Within r2SCAN+rVV10, orthorhombic AuCuTl2Te2 (Pmn2_1, No. 31) is found to have a G-modulus of 16 GPa and a Young's modulus of elasticity of 44 GPa.
cubic Ni3Hf3Sb4 (I-43d, No. 220) was studied in r2SCAN+rVV10, where its G-modulus equals 75 GPa and its Young's modulus of elasticity equals 190 GPa.
PbCdTi2O6 (R-3) was studied in r2SCAN, where its G-modulus equals 28 GPa and its Young's modulus of elasticity equals 68 GPa.
monoclinic TiAl2BeO6 (P2_1, No. 4) was studied in r2SCAN, where its G-modulus equals 128.8 GPa and its Young's modulus of elasticity equals 322 GPa.
orthorhombic MgEuLa (Fmmm, No. 69) was studied in PBE, where its G-modulus equals 8 GPa and its Young's modulus of elasticity equals 22 GPa.
monoclinic CdAg2Se2 (P2_1, No. 4) was studied in r2SCAN+rVV10, where its G-modulus equals 13 GPa and its Young's modulus of elasticity equals 36.1 GPa.
Within r2SCAN, tetragonal Ir2GdB2 (I4/mmm, No. 139) is found to have a G-modulus of 110.8 GPa and a Young's modulus of elasticity of 265 GPa.
Within PBE, Hf2Au (I4/mmm) is found to have a G-modulus of 59 GPa and a Young's modulus of elasticity of 154 GPa.